Relaxed structures from a DFT study of these cases:
- the reaction Ru(tmm)(CO)3 → Ru(tmm)(CO)2* + CO* (Ru(tmm)(CO)3 = tricarbonyl(trimethylenemethane)ruthenium) at a full inhibitor layer of (dimethylamino)dimethyl(3,3,3-trifluoropropyl)silane (bound by SiMe2(C2H4CF3)(NMe2) → SiC7H15NF3* + ½ H2; 1.9 per nm²) on bare Ru(0001)
- the reaction Ru(tmm)(CO)3 → C7H5O3Ru* + H* (by C-H scission; Ru(tmm)(CO)3 = tricarbonyl(trimethylenemethane)ruthenium) at a full inhibitor layer of (dimethylamino)dimethyl(3,3,3-trifluoropropyl)silane (bound by SiMe2(C2H4CF3)(NMe2) → SiC7H15NF3* + ½ H2; 1.9 per nm²) on bare Ru(0001)
- tricarbonyl(trimethylenemethane)ruthenium adsorbed on a full inhibitor layer of (dimethylamino)dimethyl(3,3,3-trifluoropropyl)silane (bound by SiMe2(C2H4CF3)(NMe2) → SiC7H15NF3* + ½ H2; 1.9 per nm²), less one molecule per cell, on bare Ru(0001)

They can include metastable forms and reference structures, such as a clean host or a free molecule. Learned potentials proposed many of the starting structures, and made any amorphous part.

A slab (C28F9H51N3O3Ru101Si3), relaxed in r2SCAN+rVV10 with the first 50 atoms held:
198
Lattice="13.485 0 0 -6.7425 11.6784 0 0 0 30" pbc="T T F"
Ru 0 1.557 6
Ru 2.697 1.557 6
Ru 5.394 1.557 6
Ru 8.091 1.557 6
Ru 10.788 1.557 6
Ru -1.349 3.893 6
Ru 1.348 3.893 6
Ru 4.045 3.893 6
Ru 6.742 3.893 6
Ru 9.439 3.893 6
Ru -2.697 6.229 6
Ru 0 6.229 6
Ru 2.697 6.229 6
Ru 5.394 6.229 6
Ru 8.091 6.229 6
Ru -4.046 8.564 6
Ru -1.349 8.564 6
Ru 1.348 8.564 6
Ru 4.045 8.564 6
Ru 6.742 8.564 6
Ru -5.394 10.9 6
Ru -2.697 10.9 6
Ru 0 10.9 6
Ru 2.697 10.9 6
Ru 5.394 10.9 6
Ru 1.348 0.779 8.126
Ru 4.045 0.779 8.126
Ru 6.742 0.779 8.126
Ru 9.439 0.779 8.126
Ru 12.136 0.779 8.126
Ru 0 3.114 8.126
Ru 2.697 3.114 8.126
Ru 5.394 3.114 8.126
Ru 8.091 3.114 8.126
Ru 10.788 3.114 8.126
Ru -1.349 5.45 8.126
Ru 1.348 5.45 8.126
Ru 4.045 5.45 8.126
Ru 6.742 5.45 8.126
Ru 9.439 5.45 8.126
Ru -2.697 7.786 8.126
Ru 0 7.786 8.126
Ru 2.697 7.786 8.126
Ru 5.394 7.786 8.126
Ru 8.091 7.786 8.126
Ru -4.046 10.121 8.126
Ru -1.349 10.121 8.126
Ru 1.348 10.121 8.126
Ru 4.045 10.121 8.126
Ru 6.742 10.121 8.126
Ru 2.696 1.549 10.218
Ru 5.388 1.556 10.244
Ru 8.085 1.552 10.244
Ru 10.785 1.566 10.243
Ru -1.346 3.888 10.249
Ru 9.461 3.894 10.201
Ru 0 6.236 10.247
Ru 2.701 6.245 10.249
Ru -4.047 8.556 10.24
Ru 4.04 8.564 10.25
Ru -5.4 10.897 10.247
Ru 0.003 1.564 10.254
Ru 1.341 3.874 10.251
Ru 4.043 3.883 10.256
Ru 6.739 3.905 10.251
Ru -2.716 6.214 10.269
Ru 5.394 6.235 10.258
Ru 8.104 6.219 10.272
Ru -1.35 8.564 10.259
Ru 1.36 8.574 10.262
Ru 6.751 8.562 10.259
Ru -2.699 10.899 10.263
Ru 0 10.896 10.257
Ru 2.691 10.888 10.251
Ru 5.395 10.903 10.258
Ru 1.358 0.757 12.284
Ru 4.043 0.792 12.292
Ru 6.707 0.809 12.281
Ru 9.457 0.757 12.273
Ru 12.118 0.782 12.293
Ru 2.709 3.146 12.32
Ru 5.416 3.101 12.296
Ru 8.075 3.1 12.303
Ru 1.351 5.429 12.272
Ru 4.063 5.418 12.313
Ru -1.335 5.486 12.296
Ru 6.686 5.458 12.308
Ru -2.67 7.764 12.298
Ru -0.036 7.772 12.279
Ru 5.391 7.79 12.291
Ru -4.046 10.149 12.29
Ru -1.378 10.128 12.294
Ru 4.075 10.142 12.294
Ru 6.719 10.154 12.282
Ru -0.016 3.089 12.415
Ru 10.814 3.078 12.35
Ru 2.683 7.806 12.372
Ru 8.085 7.829 12.394
Ru 1.321 10.157 12.39
Ru 9.425 5.466 12.523
C 9.524 3.792 13.747
H 8.465 3.217 14.002
C 2.606 4.421 14.042
H 1.816 5.235 14.171
H 3.526 4.883 14.471
C 2.437 7.733 14.509
H -1.049 10.446 14.48
N 8.144 8.012 14.591
H 7.099 0.671 14.68
H 2.638 0.939 14.66
Si 8.737 6.26 14.659
H 1.521 7.156 14.705
H -4.619 9.998 14.692
N 1.069 10.353 14.659
H 8.87 0.511 14.798
N 0.112 3.107 14.759
H 9.864 3.755 14.79
H -1.661 4.232 14.848
H 6.051 7.701 14.793
H -3.359 8.748 14.798
H -0.391 8.816 14.832
H 6.585 9.395 14.844
H 4.316 10.675 14.751
H -0.017 0.997 14.946
H 3.267 7.14 14.911
H 11.921 1.846 14.998
H -0.201 5.207 14.951
H 6.399 5.344 14.998
C -0.274 9.882 15.041
C 7.918 0.074 15.114
C -4.379 8.997 15.096
C 6.84 8.372 15.153
C -0.518 1.891 15.321
Si 1.851 3.24 15.279
C -0.657 4.265 15.269
Si 2.315 9.294 15.449
C 2.693 1.584 15.545
H 3.751 1.872 15.618
H 7.64 3.294 15.626
C 7.292 5.446 15.632
H -2.445 6.76 15.554
C 3.89 10.26 15.675
C -3.36 6.318 15.955
H 4.634 9.586 16.106
H -0.473 10.082 16.1
H 7.828 0.147 16.209
H -4.424 9.055 16.191
C 7.551 4.119 16.336
H 10.377 5.309 16.288
H 6.865 8.338 16.252
H -0.489 1.901 16.421
H -0.723 4.252 16.365
H 7.036 6.182 16.403
H 3.755 11.087 16.379
F -2.708 10.927 16.48
H 1.478 0.09 16.555
F 5.251 3.614 16.6
H 0.826 7.032 16.748
C 2.268 0.803 16.792
H -3.665 6.879 16.843
H 8.458 4.144 16.946
H 1.699 5.132 16.891
C 1.885 4.06 16.967
O 4.335 6.675 17.168
C 1.724 8.963 17.233
C 6.433 3.714 17.253
H -0.34 8.233 17.274
C 3.4 0.023 17.393
H 2.884 3.943 17.396
C 0.676 7.868 17.437
H 1.891 1.441 17.595
H 1.167 3.653 17.683
H 1.397 9.888 17.718
F 6.669 2.512 17.817
H 2.643 8.677 17.757
F 4.341 0.819 17.934
C 4.868 7.257 17.999
O 6.414 10.812 18.058
F 6.238 4.585 18.269
F -3.77 10.871 18.371
C 6.19 9.798 18.544
C 0.691 7.276 18.817
F -0.264 6.335 18.966
F 1.872 6.675 19.107
O 8.446 6.732 19.059
C 7.444 7.275 19.172
Ru 5.767 8.158 19.427
F 0.49 8.2 19.78
H 3.044 8.468 20.267
C 3.976 8.945 20.537
H 3.957 10.025 20.618
H 4.086 6.292 20.767
C 4.992 6.817 21.045
C 4.919 8.217 21.327
H 5.763 6.226 21.522
C 6.18 8.864 21.515
H 6.202 9.941 21.619
H 6.977 8.321 22.007

A slab (C28F9H51N3O3Ru101Si3), relaxed in r2SCAN+rVV10 with the first 50 atoms held:
198
Lattice="13.485 0 0 -6.7425 11.6784 0 0 0 30" pbc="T T F"
Ru 0 1.557 6
Ru 2.697 1.557 6
Ru 5.394 1.557 6
Ru 8.091 1.557 6
Ru 10.788 1.557 6
Ru -1.349 3.893 6
Ru 1.348 3.893 6
Ru 4.045 3.893 6
Ru 6.742 3.893 6
Ru 9.439 3.893 6
Ru -2.697 6.229 6
Ru 0 6.229 6
Ru 2.697 6.229 6
Ru 5.394 6.229 6
Ru 8.091 6.229 6
Ru -4.046 8.564 6
Ru -1.349 8.564 6
Ru 1.348 8.564 6
Ru 4.045 8.564 6
Ru 6.742 8.564 6
Ru -5.394 10.9 6
Ru -2.697 10.9 6
Ru 0 10.9 6
Ru 2.697 10.9 6
Ru 5.394 10.9 6
Ru 1.348 0.779 8.126
Ru 4.045 0.779 8.126
Ru 6.742 0.779 8.126
Ru 9.439 0.779 8.126
Ru 12.136 0.779 8.126
Ru 0 3.114 8.126
Ru 2.697 3.114 8.126
Ru 5.394 3.114 8.126
Ru 8.091 3.114 8.126
Ru 10.788 3.114 8.126
Ru -1.349 5.45 8.126
Ru 1.348 5.45 8.126
Ru 4.045 5.45 8.126
Ru 6.742 5.45 8.126
Ru 9.439 5.45 8.126
Ru -2.697 7.786 8.126
Ru 0 7.786 8.126
Ru 2.697 7.786 8.126
Ru 5.394 7.786 8.126
Ru 8.091 7.786 8.126
Ru -4.046 10.121 8.126
Ru -1.349 10.121 8.126
Ru 1.348 10.121 8.126
Ru 4.045 10.121 8.126
Ru 6.742 10.121 8.126
Ru 2.694 1.551 10.219
Ru 5.391 1.556 10.247
Ru 8.087 1.552 10.248
Ru 10.786 1.564 10.239
Ru -1.348 3.886 10.245
Ru 9.459 3.893 10.204
Ru 0.003 6.239 10.247
Ru -4.048 8.557 10.239
Ru -1.351 8.566 10.247
Ru -5.4 10.896 10.248
Ru 0.001 1.563 10.255
Ru 1.344 3.879 10.255
Ru 4.036 3.881 10.256
Ru 6.741 3.904 10.257
Ru -2.719 6.216 10.267
Ru 2.697 6.242 10.253
Ru 5.391 6.235 10.263
Ru 8.105 6.218 10.274
Ru 1.356 8.576 10.259
Ru 4.037 8.566 10.256
Ru 6.748 8.56 10.258
Ru -2.696 10.901 10.257
Ru 0.001 10.894 10.26
Ru 2.689 10.889 10.256
Ru 5.397 10.905 10.259
Ru 1.357 0.765 12.288
Ru 4.058 0.781 12.285
Ru 6.712 0.793 12.291
Ru 9.452 0.761 12.275
Ru 12.124 0.792 12.289
Ru 2.721 3.145 12.321
Ru 5.412 3.109 12.293
Ru 8.078 3.091 12.316
Ru 10.809 3.076 12.346
Ru 4.058 5.414 12.305
Ru -1.341 5.483 12.289
Ru 1.314 5.466 12.258
Ru 6.692 5.462 12.314
Ru -2.671 7.77 12.29
Ru -0.035 7.769 12.278
Ru 5.398 7.794 12.287
Ru -4.039 10.147 12.283
Ru -1.384 10.134 12.285
Ru 4.077 10.147 12.306
Ru 6.73 10.153 12.28
Ru -0.001 3.113 12.406
Ru 2.697 7.777 12.368
Ru 8.087 7.836 12.395
Ru 1.317 10.136 12.392
Ru 9.424 5.464 12.536
C 9.526 3.787 13.759
H 8.489 3.203 14.033
C 3.043 3.953 14.282
H 4.547 10.599 14.434
H 2.925 5.038 14.464
C 2.711 7.666 14.526
H 1.627 0.664 14.619
H -1.406 4.726 14.649
Si 8.646 6.237 14.643
N 8.219 8.034 14.59
H -4.327 9.934 14.639
H -0.998 10.017 14.622
H 6.893 0.385 14.744
N 0.088 3.221 14.704
H 4.015 3.668 14.714
H -3.21 8.551 14.705
N 1.117 10.185 14.673
H 8.669 0.464 14.826
H 9.911 3.751 14.784
H 6.205 5.469 14.826
H -0.134 8.468 14.801
H 0.245 5.338 14.859
H 1.909 6.989 14.852
H 3.654 7.206 14.859
H 6.121 7.937 14.861
H 6.816 9.565 14.877
H -0.478 1.191 14.976
H 11.675 2.344 14.994
C -4.185 8.913 15.043
H 3.243 1.087 15.06
C -0.441 4.533 15.139
C -0.133 9.523 15.098
C 6.981 8.525 15.194
C 1.05 11.579 15.155
C -0.778 2.185 15.314
Si 1.802 3.037 15.311
C 2.203 1.198 15.394
Si 2.53 9.283 15.373
C 4.043 10.373 15.391
H 7.068 3.326 15.473
C 7.083 5.506 15.491
H -2.641 6.658 15.83
H 3.823 11.339 15.854
H 4.787 9.87 16.016
C 9.902 6.161 16.071
H -4.172 8.982 16.139
C 7.262 4.15 16.167
H -0.596 4.559 16.224
H -0.278 9.601 16.184
H 10.152 5.129 16.328
H 6.838 6.242 16.266
H 7.039 8.497 16.294
H 0.98 11.627 16.251
H -0.736 2.235 16.413
H 8.271 4.016 16.561
H -5.262 11.204 16.608
C 1.998 0.479 16.738
F -2.648 11.04 16.668
O 9.746 1.897 16.782
F 5.04 4.005 16.99
H 9.49 6.624 16.975
C 1.778 3.718 17.062
H 1.725 4.807 17.055
H 0.789 7.365 17.238
C 2.169 9.067 17.238
C 6.346 3.956 17.339
C 3.302 0.166 17.419
H 2.491 6.924 17.354
H 1.415 1.064 17.453
H 2.698 3.44 17.579
H 1.433 9.798 17.589
F 4.024 1.273 17.678
H 0.934 3.363 17.66
C 1.75 7.664 17.669
C 10.156 2.3 17.777
H 3.1 9.319 17.757
F 6.55 2.758 17.931
F 6.522 4.895 18.293
O -1.342 5.506 18.555
F -3.635 11.21 18.592
H 12.646 0.751 18.797
C -1.835 4.524 18.874
C 1.615 7.531 19.162
Ru 10.848 2.882 19.45
C -0.802 1.592 19.48
H 0.13 2.144 19.512
F 1.334 6.264 19.53
F 0.634 8.313 19.658
H 10.523 0.067 19.843
F 2.751 7.877 19.806
C 9.234 3.679 20.116
C 10.609 0.917 20.509
O 8.29 4.133 20.569
C 11.882 1.545 20.665
H 9.904 0.949 21.329
C 11.881 2.747 21.438
H -0.694 3.331 21.496
H 11.211 2.823 22.285

A slab (C28F9H51N3O3Ru101Si3), relaxed in r2SCAN+rVV10 with the first 50 atoms held:
198
Lattice="13.485 0 0 -6.7425 11.6784 0 0 0 30" pbc="T T F"
Ru 0 1.557 6
Ru 2.697 1.557 6
Ru 5.394 1.557 6
Ru 8.091 1.557 6
Ru 10.788 1.557 6
Ru -1.349 3.893 6
Ru 1.348 3.893 6
Ru 4.045 3.893 6
Ru 6.742 3.893 6
Ru 9.439 3.893 6
Ru -2.697 6.229 6
Ru 0 6.229 6
Ru 2.697 6.229 6
Ru 5.394 6.229 6
Ru 8.091 6.229 6
Ru -4.046 8.564 6
Ru -1.349 8.564 6
Ru 1.348 8.564 6
Ru 4.045 8.564 6
Ru 6.742 8.564 6
Ru -5.394 10.9 6
Ru -2.697 10.9 6
Ru 0 10.9 6
Ru 2.697 10.9 6
Ru 5.394 10.9 6
Ru 1.348 0.779 8.126
Ru 4.045 0.779 8.126
Ru 6.742 0.779 8.126
Ru 9.439 0.779 8.126
Ru 12.136 0.779 8.126
Ru 0 3.114 8.126
Ru 2.697 3.114 8.126
Ru 5.394 3.114 8.126
Ru 8.091 3.114 8.126
Ru 10.788 3.114 8.126
Ru -1.349 5.45 8.126
Ru 1.348 5.45 8.126
Ru 4.045 5.45 8.126
Ru 6.742 5.45 8.126
Ru 9.439 5.45 8.126
Ru -2.697 7.786 8.126
Ru 0 7.786 8.126
Ru 2.697 7.786 8.126
Ru 5.394 7.786 8.126
Ru 8.091 7.786 8.126
Ru -4.046 10.121 8.126
Ru -1.349 10.121 8.126
Ru 1.348 10.121 8.126
Ru 4.045 10.121 8.126
Ru 6.742 10.121 8.126
Ru 2.693 1.552 10.22
Ru 5.392 1.556 10.245
Ru 8.086 1.552 10.247
Ru 10.787 1.565 10.242
Ru -1.347 3.886 10.246
Ru 9.459 3.893 10.204
Ru 0.002 6.239 10.245
Ru -4.049 8.558 10.238
Ru -1.351 8.565 10.247
Ru -5.4 10.896 10.249
Ru 0.001 1.563 10.256
Ru 1.343 3.88 10.257
Ru 4.035 3.881 10.256
Ru 6.742 3.903 10.258
Ru -2.72 6.215 10.267
Ru 2.697 6.241 10.253
Ru 5.391 6.236 10.262
Ru 8.105 6.219 10.273
Ru 1.356 8.577 10.258
Ru 4.039 8.566 10.252
Ru 6.748 8.561 10.259
Ru -2.697 10.901 10.257
Ru 0.001 10.895 10.259
Ru 2.69 10.889 10.254
Ru 5.397 10.905 10.26
Ru 1.358 0.765 12.289
Ru 4.058 0.781 12.284
Ru 6.714 0.797 12.288
Ru 9.455 0.757 12.276
Ru 12.121 0.787 12.294
Ru 2.723 3.142 12.322
Ru 5.411 3.112 12.293
Ru 8.081 3.092 12.315
Ru 10.816 3.076 12.347
Ru 4.059 5.416 12.305
Ru -1.34 5.483 12.288
Ru 1.313 5.466 12.258
Ru 6.691 5.463 12.313
Ru -2.673 7.766 12.289
Ru -0.037 7.767 12.274
Ru 5.395 7.795 12.288
Ru -4.041 10.146 12.283
Ru -1.383 10.135 12.286
Ru 4.077 10.146 12.302
Ru 6.724 10.152 12.283
Ru 0.001 3.112 12.413
Ru 2.695 7.777 12.362
Ru 8.086 7.836 12.396
Ru 1.32 10.139 12.388
Ru 9.421 5.467 12.535
C 9.532 3.79 13.754
H 8.503 3.194 14.031
C 3.083 3.898 14.295
H 2.995 4.983 14.495
C 2.637 7.621 14.511
H -1.034 10.169 14.547
H 1.616 0.625 14.608
Si 8.639 6.238 14.645
N 8.218 8.034 14.589
H -4.318 9.931 14.631
H 4.422 10.594 14.578
H 6.979 0.455 14.731
N 0.112 3.203 14.724
H 4.05 3.579 14.716
H -1.37 4.719 14.699
H -3.209 8.54 14.704
N 1.087 10.197 14.661
H 8.755 0.421 14.843
H 9.923 3.76 14.775
H 1.833 6.93 14.797
H -0.275 8.565 14.757
H 0.287 5.315 14.889
H 6.175 5.588 14.887
H 3.576 7.167 14.864
H 6.121 7.937 14.869
H 6.812 9.567 14.884
H -0.48 1.175 14.975
H 11.69 2.348 15.013
C -4.182 8.909 15.039
C -0.214 9.619 15.049
H 3.239 1.012 15.062
C -0.401 4.515 15.176
C 6.981 8.526 15.199
C 1.098 11.589 15.152
C -0.764 2.171 15.325
Si 1.828 2.99 15.316
H 6.894 3.364 15.337
C 2.199 1.145 15.389
Si 2.432 9.215 15.397
C 7.078 5.525 15.512
C 3.968 10.259 15.524
H -2.619 6.604 15.786
C 7.204 4.112 16.074
C 9.91 6.157 16.063
H -4.171 8.985 16.134
H -0.393 9.718 16.128
H 4.721 9.668 16.053
H 3.78 11.156 16.119
H 1.008 11.632 16.248
H -0.54 4.537 16.265
H 6.915 6.217 16.347
H 7.042 8.5 16.298
H -0.716 2.204 16.425
H 8.224 3.869 16.371
H 10.114 5.124 16.358
H -5.282 11.148 16.59
C 1.966 0.427 16.728
O 9.715 2.055 16.692
F -2.675 10.997 16.724
H 0.342 7.46 16.774
H 9.528 6.676 16.949
C 1.829 3.649 17.075
F 5.054 4.094 17.088
H 1.803 4.739 17.079
C 1.919 8.919 17.209
C 6.372 3.883 17.301
H 1.872 6.759 17.278
C 3.252 0.126 17.448
H 1.353 1.004 17.424
C 1.194 7.597 17.447
H 2.748 3.344 17.577
H 1.311 9.752 17.579
F 3.966 1.235 17.718
C 10.146 1.665 17.682
H 0.985 3.306 17.678
F 6.501 2.617 17.753
H 2.833 8.934 17.813
F 6.729 4.695 18.324
O 6.085 10.68 18.297
F -3.715 11.179 18.62
C 5.335 11.457 18.683
C 0.649 7.446 18.839
H -1.348 3.646 18.984
F 0.05 6.239 19
F -0.28 8.381 19.124
Ru 10.863 1.098 19.348
C -1.151 2.777 19.602
H -0.118 2.457 19.656
F 1.605 7.536 19.782
C 2.694 11.581 19.819
H 9.851 3.706 19.92
O 1.836 10.898 20.137
C 10.108 2.848 20.53
C 11.486 2.527 20.727
H 9.391 2.576 21.294
C 11.734 1.294 21.407
H 12.754 0.938 21.486
H 11.058 0.988 22.195

A slab (C28F9H51N3O3Ru101Si3), relaxed in r2SCAN+rVV10 with the first 50 atoms held:
198
Lattice="13.485 0 0 -6.7425 11.6784 0 0 0 30" pbc="T T F"
Ru 0 1.557 6
Ru 2.697 1.557 6
Ru 5.394 1.557 6
Ru 8.091 1.557 6
Ru 10.788 1.557 6
Ru -1.349 3.893 6
Ru 1.348 3.893 6
Ru 4.045 3.893 6
Ru 6.742 3.893 6
Ru 9.439 3.893 6
Ru -2.697 6.229 6
Ru 0 6.229 6
Ru 2.697 6.229 6
Ru 5.394 6.229 6
Ru 8.091 6.229 6
Ru -4.046 8.564 6
Ru -1.349 8.564 6
Ru 1.348 8.564 6
Ru 4.045 8.564 6
Ru 6.742 8.564 6
Ru -5.394 10.9 6
Ru -2.697 10.9 6
Ru 0 10.9 6
Ru 2.697 10.9 6
Ru 5.394 10.9 6
Ru 1.348 0.779 8.126
Ru 4.045 0.779 8.126
Ru 6.742 0.779 8.126
Ru 9.439 0.779 8.126
Ru 12.136 0.779 8.126
Ru 0 3.114 8.126
Ru 2.697 3.114 8.126
Ru 5.394 3.114 8.126
Ru 8.091 3.114 8.126
Ru 10.788 3.114 8.126
Ru -1.349 5.45 8.126
Ru 1.348 5.45 8.126
Ru 4.045 5.45 8.126
Ru 6.742 5.45 8.126
Ru 9.439 5.45 8.126
Ru -2.697 7.786 8.126
Ru 0 7.786 8.126
Ru 2.697 7.786 8.126
Ru 5.394 7.786 8.126
Ru 8.091 7.786 8.126
Ru -4.046 10.121 8.126
Ru -1.349 10.121 8.126
Ru 1.348 10.121 8.126
Ru 4.045 10.121 8.126
Ru 6.742 10.121 8.126
Ru 0.006 1.572 10.208
Ru 2.709 1.567 10.243
Ru 8.076 1.567 10.223
Ru 10.797 1.56 10.195
Ru 9.459 3.888 10.208
Ru 2.699 6.256 10.247
Ru -4.045 8.553 10.241
Ru -1.356 8.56 10.245
Ru 1.358 8.568 10.249
Ru -5.394 10.89 10.243
Ru -0.003 10.892 10.246
Ru 2.695 10.887 10.244
Ru 5.381 10.891 10.233
Ru 5.385 1.559 10.263
Ru -1.353 3.879 10.253
Ru 1.354 3.894 10.267
Ru 4.032 3.896 10.275
Ru 6.734 3.899 10.252
Ru -2.72 6.206 10.256
Ru -0.001 6.22 10.261
Ru 5.383 6.228 10.267
Ru 8.093 6.227 10.269
Ru 4.045 8.581 10.28
Ru 6.749 8.562 10.275
Ru -2.702 10.892 10.254
Ru 4.061 0.736 12.27
Ru 1.353 0.798 12.268
Ru 6.716 0.75 12.294
Ru 9.367 0.756 12.304
Ru 12.127 0.82 12.29
Ru -0.001 3.113 12.338
Ru 5.407 3.101 12.336
Ru 8.102 3.118 12.277
Ru -1.347 5.491 12.339
Ru 1.363 5.481 12.307
Ru 4.032 5.478 12.325
Ru 6.704 5.453 12.292
Ru -2.673 7.772 12.286
Ru -0.041 7.785 12.283
Ru 5.395 7.766 12.298
Ru -4.015 10.106 12.273
Ru -1.377 10.122 12.281
Ru 1.362 10.088 12.284
Ru 6.76 10.136 12.298
Ru 2.709 3.053 12.392
Ru 2.684 7.778 12.405
Ru 8.085 7.804 12.397
Ru 4.009 10.125 12.431
Ru 10.796 3.068 12.488
Ru 9.393 5.482 12.485
C -1.278 3.88 13.737
C 9.461 3.885 13.784
C 5.292 11.068 13.795
H 8.425 3.369 14.054
C 8.776 0.476 14.223
H 0.951 1.271 14.18
H 1.556 5.813 14.211
C 2.462 6.52 14.158
H 2.54 0.352 14.425
H 3.352 5.855 14.374
H -0.024 7.868 14.409
O 6.307 10.566 14.363
Ru 10.7 0.798 14.547
C 5.64 3.018 14.452
N 8.118 7.888 14.61
H -0.171 9.663 14.568
H 6.538 2.445 14.718
N 2.64 2.464 14.71
Si 9.028 6.304 14.698
H 6.222 6.967 14.74
O 7.712 0.316 14.764
C 1.92 1.188 14.758
H 9.861 3.924 14.794
H 5.83 4.055 14.759
H -3.646 9.105 14.843
H 0.859 3.568 14.89
O -1.248 4.154 14.917
H -2.172 7.251 14.908
H 6.23 8.729 14.927
H -5.203 9.966 14.933
C -0.003 8.72 15.124
C 6.763 7.818 15.165
C -4.676 9.05 15.201
H -2.15 11.533 15.295
C 1.793 3.436 15.427
Si 4.29 2.365 15.512
H 2.302 4.389 15.491
C -2.851 6.713 15.572
H 4.427 8.56 15.677
H 1.548 0.965 15.764
H -2.351 5.78 15.828
H -0.876 8.57 15.767
H 6.972 5.437 15.895
Si 2.306 7.372 15.863
N 1.227 8.73 15.867
H 8.237 4.26 15.976
C 8.047 5.331 16.042
H 13.021 0.45 16.116
C 4.612 0.595 16.103
C 12.282 1.238 16.093
H -0.864 2.265 16.058
H -0.02 5.316 16.236
C 10.021 1.954 16.347
H 6.787 7.71 16.256
H -4.658 8.966 16.296
H 5.658 0.636 16.431
H 10.363 2.984 16.358
H 1.569 3.089 16.441
C 3.993 7.884 16.409
H 4.559 10.505 16.434
C 3.819 11.292 16.399
H 4.631 7.002 16.506
H -2.991 7.301 16.482
C 10.993 0.951 16.613
H 8.979 1.773 16.589
H 2.798 11.019 16.615
H 4.297 4.468 16.838
H -3.996 11.495 16.942
H 0.731 10.443 16.981
C 4.26 3.402 17.072
C 0.209 5.875 17.145
H -0.416 6.771 17.127
C 1.039 9.406 17.146
C 1.685 6.236 17.249
C 3.727 0.161 17.276
H 2.298 5.342 17.374
H 3.978 8.376 17.383
F -2.249 9.595 17.351
C 8.412 5.788 17.458
H 5.18 3.179 17.622
H 8.374 6.874 17.578
H 9.423 5.474 17.728
H 1.964 9.415 17.723
H 3.421 3.238 17.75
H 0.263 8.926 17.759
H 3.557 0.976 17.984
F -1.6 4.724 18.14
C -2.451 10.712 18.094
H 1.848 6.828 18.16
C -0.292 5.044 18.292
F 6.216 5.668 18.335
F 0.375 3.872 18.414
F 7.435 3.875 18.462
C 7.487 5.225 18.5
F -1.27 11.024 18.659
F -3.288 10.361 19.089
F -0.18 5.676 19.475
F 7.859 5.57 19.744
